Crystal; Symmetry; Case; Theory; Result
zinc-blende InAs; -; point defect Ta_In; DD-RSH-CAM; "nearest-neighbour distance dNN of Ta (neighbour: As), charge +2 2.49 angstrom; Δr(Ta) from the lattice site, q = +2 0.07 angstrom"
In₃AlAs₄; #215; point defect Ta_In, alloy with an ordered atomic arrangement; r2SCAN+rVV10; "nearest-neighbour distance dNN of Ta (neighbour: As), charge +2 2.50 angstrom; Δr(Ta) from the lattice site, q = +2 0.02 angstrom; nearest-neighbour distance dNN of Ta (neighbour: As), charge +1 2.53 angstrom; Δr(Ta) from the lattice site, q = +1 0.01 angstrom; nearest-neighbour distance dNN of Ta (neighbour: As), charge 0 2.55 angstrom; Δr(Ta) from the lattice site, q = 0 0.00 angstrom"
CuAu-ordered GaAlAs₂; #115; point defect Ta_Al, alloy with an ordered atomic arrangement; DD-RSH-CAM; "nearest-neighbour distance dNN of Ta (neighbour: As), charge +2 2.48 angstrom; Δr(Ta) from the lattice site, q = +2 0.03 angstrom; nearest-neighbour distance dNN of Ta (neighbour: As), charge +1 2.50 angstrom; Δr(Ta) from the lattice site, q = +1 0.03 angstrom; nearest-neighbour distance dNN of Ta (neighbour: As), charge 0 2.52 angstrom; Δr(Ta) from the lattice site, q = 0 0.01 angstrom"